Calculated properties

Crystal  Case  Theory  Remark  Result
rutile TiO2 with 2 Ti replaced by Al and 1 oxygen vacancy in a supercell of 16 formula units  IrO2-clamped (101) epitaxial film, most stable arrangement identified, space group P1, ideal rutile axis convention, fixed-strain monodomain values at 0 K  PBEsol  the same calculation in r2SCAN+rVV10 missed its lab check; the rutile cell can't hold a distortion that may lower it; a very soft mode makes the permittivity uncertain normal to the film; functionals give different space groups; for one orientation of the dopants; the cell is polar, so this may be a frozen ferroelectric's response; undoped rutile TiO2 comes out much too soft  average static permittivity ⟨εs⟩ 254; static relative permittivity along the film normal 426; static dielectric constant ε0 in the a direction 113; static relative permittivity along the b axis 91.7; εc(0) 560
perovskite CaTiO3 with 1 Ca vacancy and 1 O vacancy in 8 formula units  lowest arrangement found, stress-free, space group Pm, pseudocubic axes a ≤ b ≤ c, single domain at 0 K and fixed strain  LDA  the same calculation in r2SCAN+rVV10 missed its lab check; functionals disagree over twofold along one direction; functionals give different space groups; the cell is polar, so this may be a frozen ferroelectric's response; r2SCAN+rVV10 overestimates undoped CaTiO3's permittivity  average static permittivity ⟨εs⟩ 123; static dielectric constant ε0 in the a direction 66.3; static relative permittivity along the b axis 49.7; εc(0) 254
Be-substituted m-phase ZrO2 (P21/c) with a Be cation fraction of 9.38% and a compensating O-vacancy fraction of 4.69%  fully relaxed, single Zr29Be3O61 SQS  r2SCAN  -  direction-averaged clamped-strain static permittivity 18.6; lowest eigenvalue of the clamped static dielectric tensor 16.4; intermediate principal low-frequency dielectric constant at constant strain, ionic plus electronic 19.3; largest principal static relative permittivity ε^S 20.0
ZrO2 with the monoclinic P21/c structure and 3.12% cationic substitution by Te  fully relaxed, single Zr31TeO64 SQS  HSE06  -  direction-averaged clamped-strain static permittivity 19.7; lowest eigenvalue of the clamped static dielectric tensor 16.8; intermediate principal low-frequency dielectric constant at constant strain, ionic plus electronic 20.5; largest principal static relative permittivity ε^S 21.9
HfO2 with the monoclinic P21/c structure and 12.5% cationic substitution by Ti  epitaxial constraint: polar phase (001), biaxial strain 0%, orientation of lowest energy for this phase, 1 SQS, Hf28Ti4O64  LDA  not checked against measurements  direction-averaged clamped-strain static permittivity 19.7; static ε^S33 in the film frame, long axis along the normal and twofold axis in the plane 15.7; mean optical dielectric constant 5.31; lowest eigenvalue of the clamped static dielectric tensor 15.3; intermediate principal low-frequency dielectric constant at constant strain, ionic plus electronic 21.4; largest principal static relative permittivity ε^S 22.3
ZrO2:Gd,Si (P21/c monoclinic), Gd on 6.25% and Si on 3.12% of cation sites, compensating vacancies on 1.56% of O sites  fully relaxed, single Zr29Gd2SiO63 SQS  LDA  -  direction-averaged clamped-strain static permittivity 19.3; lowest eigenvalue of the clamped static dielectric tensor 16.5; intermediate principal low-frequency dielectric constant at constant strain, ionic plus electronic 19.5; largest principal static relative permittivity ε^S 22.1
P42/nmc-phase ZrO2 (tetragonal)  σij = 0 for all components  LDA  the same calculation in r2SCAN+rVV10 missed its lab check  direction-averaged clamped-strain static permittivity 40.2; lowest eigenvalue of the clamped static dielectric tensor 20.1; intermediate principal low-frequency dielectric constant at constant strain, ionic plus electronic 49.8; largest principal static relative permittivity ε^S 50.6
anatase TiO2 with 1 Al for Ti and 1 P for Ti in 16 formula units  lowest arrangement found, stress-free, space group P1, the ideal anatase cell's axes a ≤ b, single domain at 0 K and fixed strain  PBEsol  the same calculation in r2SCAN+rVV10 missed its lab check; the cell is polar, so this may be a frozen ferroelectric's response  average static permittivity ⟨εs⟩ 38.8; static dielectric constant ε0 in the a direction 45.9; static relative permittivity along the b axis 47.2; εc(0) 23.3
monoclinic (P21/c) ZrO2 with Ga on 12.5% of the cation sites and compensating vacancies on 3.12% of the O sites  clamped to the polar phase's (111) plane at +2% biaxial strain, in its own lowest orientation, one quasi-random Zr28Ga4O62 cell  r2SCAN  not checked against measurements  direction-averaged clamped-strain static permittivity 21.6; clamped static out-of-plane κ for a long axis about 55° and a 2-fold axis about 55° to the film normal, the normal lying in the obtuse angle 22.8; mean optical dielectric constant 4.85; lowest eigenvalue of the clamped static dielectric tensor 19.0; intermediate principal low-frequency dielectric constant at constant strain, ionic plus electronic 22.8; largest principal static relative permittivity ε^S 22.9
polar orthorhombic (Pca21) HfO2 with Bi on 12.5% of the cation sites and compensating vacancies on 3.12% of the O sites  fully relaxed, single Hf28Bi4O62 SQS  r2SCAN+rVV10  -  direction-averaged clamped-strain static permittivity 24.0; long-axis (a) static dielectric constant, strain-clamped 21.4; ε22(0), electronic plus ionic, at fixed strain 24.7; clamped static relative permittivity along the polar axis c 25.8
monoclinic (P21/c) Hf0.75Zr0.25O2 with uncompensated vacancies on 6.25% of the O sites  stress-free, one quasi-random Hf24Zr8O60 cell  HSE06  not checked against measurements  direction-averaged clamped-strain static permittivity 18.0; mean optical dielectric constant 5.06; lowest eigenvalue of the clamped static dielectric tensor 15.1; intermediate principal low-frequency dielectric constant at constant strain, ionic plus electronic 18.3; largest principal static relative permittivity ε^S 20.5
Hf0.5Zr0.5O2 with the monoclinic P21/c structure and 6.25% cationic substitution by Si  epitaxial constraint: polar phase (001), biaxial strain +1%, orientation of lowest energy for this phase, 1 SQS, Hf15Zr15Si2O64  r2SCAN  not checked against measurements  direction-averaged clamped-strain static permittivity 18.3; out-of-plane static dielectric constant at constant strain, long and twofold axes lying in the film plane 20.8; mean optical dielectric constant 4.60; lowest eigenvalue of the clamped static dielectric tensor 15.6; intermediate principal low-frequency dielectric constant at constant strain, ionic plus electronic 18.3; largest principal static relative permittivity ε^S 21.0
tetragonal HfO2 (P42/nmc) with Si on 6.25% of cation sites in a layer-by-layer filling of adjacent cation planes normal to the polar phase's b axis  Hf30Si2O64 supercell, cell shape and volume relaxed to zero stress  HSE06  the same calculation in r2SCAN+rVV10 missed its lab check; the tetragonal cell is distorted, and is tetragonal only on average; functionals disagree widely  direction-averaged clamped-strain static permittivity 24.5; lowest eigenvalue of the clamped static dielectric tensor 16.9; intermediate principal low-frequency dielectric constant at constant strain, ionic plus electronic 23.6; largest principal static relative permittivity ε^S 32.9
tetragonal (P42/nmc) Hf0.5Zr0.5O2 with Al on 6.25% of the cation sites and compensating vacancies on 1.56% of the O sites  clamped to the polar phase's (001) plane at +1% biaxial strain, in its own lowest orientation, one quasi-random Hf15Zr15Al2O63 cell  r2SCAN+rVV10  this method missed its lab check; the tetragonal cell is distorted, and is tetragonal only on average  direction-averaged clamped-strain static permittivity 26.8; out-of-plane static permittivity at fixed strain, fourfold axis in plane 32.4; lowest eigenvalue of the clamped static dielectric tensor 17.8; intermediate principal low-frequency dielectric constant at constant strain, ionic plus electronic 29.1; largest principal static relative permittivity ε^S 33.5
yttrium-doped tetragonal Hf0.5Zr0.5O2 (space group P42/nmc) with Y on 12.5% of its cation sites and compensating vacancies on 3.12% of its O sites  epitaxial constraint: polar phase (001), biaxial strain 0%, orientation of lowest energy for this phase, 1 SQS, Hf14Zr14Y4O62  r2SCAN+rVV10  this method missed its lab check; the tetragonal cell is distorted, and is tetragonal only on average  direction-averaged clamped-strain static permittivity 28.7; out-of-plane static permittivity at fixed strain, fourfold axis in plane 31.1; lowest eigenvalue of the clamped static dielectric tensor 23.3; intermediate principal low-frequency dielectric constant at constant strain, ionic plus electronic 29.7; largest principal static relative permittivity ε^S 33.1
cation-codoped polar orthorhombic HfO2 containing Gd (3.12% of cation sites) and Nb (3.12% of cation sites)  fully relaxed, single Hf30GdNbO64 SQS  HSE06  -  direction-averaged clamped-strain static permittivity 21.6; long-axis (a) static dielectric constant, strain-clamped 19.0; ε22(0), electronic plus ionic, at fixed strain 23.5; clamped static relative permittivity along the polar axis c 22.3
polar orthorhombic (Pca21) HfO2 with Ce on 12.5% of the cation sites  stress-free, one quasi-random Hf28Ce4O64 cell  r2SCAN  -  direction-averaged clamped-strain static permittivity 24.3; long-axis (a) static dielectric constant, strain-clamped 21.3; ε22(0), electronic plus ionic, at fixed strain 25.9; clamped static relative permittivity along the polar axis c 25.6
HfO2 in space group Pca2₁ (No. 29)  (111) film, biaxial in-plane strain of -3%  r2SCAN+rVV10  not checked against measurements  direction-averaged clamped-strain static permittivity 19.7; out-of-plane static relative permittivity of the film, strain-clamped 21.6; mean optical dielectric constant 4.76; long-axis (a) static dielectric constant, strain-clamped 17.5; ε22(0), electronic plus ionic, at fixed strain 20.8; clamped static relative permittivity along the polar axis c 20.9
rutile TiO2 with 1 Ca for Ti and 1 O vacancy in 12 formula units  lowest arrangement found, stress-free, space group Pm, the ideal rutile cell's axes a ≤ b, single domain at 0 K and fixed strain  LDA  the same calculation in r2SCAN+rVV10 missed its lab check; the rutile cell is partly reconstructed; the rutile cell can't hold a distortion that may lower it; functionals disagree on whether it's polar; the cell is polar, so this may be a frozen ferroelectric's response; undoped rutile TiO2 comes out much too soft  average static permittivity ⟨εs⟩ 144; static dielectric constant ε0 in the a direction 118; static relative permittivity along the b axis 118; εc(0) 197
tetragonal P42/nmc phase of Hf0.5Zr0.5O2 with Y (6.25% of cation sites) and Gd (6.25% of cation sites), charge-balanced by vacancies on 3.12% of the O sublattice  fully relaxed, single Hf14Zr14Y2Gd2O62 SQS  r2SCAN  the same calculation in r2SCAN+rVV10 missed its lab check; the tetragonal cell is distorted, and is tetragonal only on average; nearer to cubic than to tetragonal  direction-averaged clamped-strain static permittivity 31.5; lowest eigenvalue of the clamped static dielectric tensor 26.4; intermediate principal low-frequency dielectric constant at constant strain, ionic plus electronic 31.6; largest principal static relative permittivity ε^S 36.5
polar orthorhombic Hf0.5Zr0.5O2 (space group 29) with a cation-site Ce fraction of 6.25%  (111) epitaxial film, +3% biaxial strain, alloy modeled by one Hf15Zr15Ce2O64 SQS  LDA  not checked against measurements  direction-averaged clamped-strain static permittivity 28.8; out-of-plane static relative permittivity of the film, strain-clamped 27.4; mean optical dielectric constant 5.48; long-axis (a) static dielectric constant, strain-clamped 23.2; ε22(0), electronic plus ionic, at fixed strain 31.1; clamped static relative permittivity along the polar axis c 32.2
tetragonal P42/nmc ZrO2 with Ca and Nb substituting 3.12% and 6.25% of the cations, respectively  fully relaxed, single Zr29Nb2CaO64 SQS  LDA  the same calculation in r2SCAN+rVV10 missed its lab check  direction-averaged clamped-strain static permittivity 37.4; lowest eigenvalue of the clamped static dielectric tensor 23.8; intermediate principal low-frequency dielectric constant at constant strain, ionic plus electronic 43.4; largest principal static relative permittivity ε^S 45.0
Hf0.5Zr0.5O2:Gd,Ce (P21/c monoclinic), Gd on 12.5% and Ce on 6.25% of cation sites, compensating vacancies on 3.12% of O sites  fully relaxed, single Hf13Zr13Gd4Ce2O62 SQS  HSE06  -  direction-averaged clamped-strain static permittivity 19.2; lowest eigenvalue of the clamped static dielectric tensor 17.2; intermediate principal low-frequency dielectric constant at constant strain, ionic plus electronic 19.5; largest principal static relative permittivity ε^S 20.9
tetragonal P42/nmc HfO2 containing 12.5 substitutional Si atoms per 100 cation sites (dopants successively filling adjacent cation sheets normal to the polar phase's [100] direction)  Hf28Si4O64 supercell, cell shape and volume relaxed to zero stress  LDA  the same calculation in r2SCAN+rVV10 missed its lab check; the tetragonal cell is distorted, and is tetragonal only on average  direction-averaged clamped-strain static permittivity 24.8; lowest eigenvalue of the clamped static dielectric tensor 17.7; intermediate principal low-frequency dielectric constant at constant strain, ionic plus electronic 28.0; largest principal static relative permittivity ε^S 28.9